DFT results

monoclinic hafnia (space group P2$_1$/c, no. 14), Sr$_{\mathrm{Hf}}$–V$_{\mathrm{O}}$ center, charge +1, spin 1/2, on the O site with 3 Hf at a mean 2.08 Å, about C1 symmetry, nucleus: Sr with 7 O at 2.29 to 3.08 Å, part of the defect, 2.34 Å from the atom with the most spin
functional: r2SCAN on HSE06 geometries
remark: this charge is never the stable one; the isotropic part lacks core polarization
isotropic hyperfine interaction constant A$_{iso}$ for ⁸⁷Sr: -11.0 MHz
b(⁸⁷Sr) (hyperfine convention A∥ = a + 2b): -4.38 MHz

monoclinic zirconium dioxide (space group P2$_1$/c, no. 14), Nb$_{\mathrm{Zr}}$–Sr$_{\mathrm{Zr}}$ center, charge -2, spin 1/2, about C1 symmetry, nucleus: Sr with 7 O at 2.29 to 2.48 Å, part of the defect, 3.34 Å from the atom with the most spin
functional: DFT-HSE06
remark: the isotropic part lacks core polarization
isotropic hyperfine interaction constant A$_{iso}$ for ⁸⁷Sr: -0.31 MHz
b(⁸⁷Sr) (hyperfine convention A∥ = a + 2b): -0.12 MHz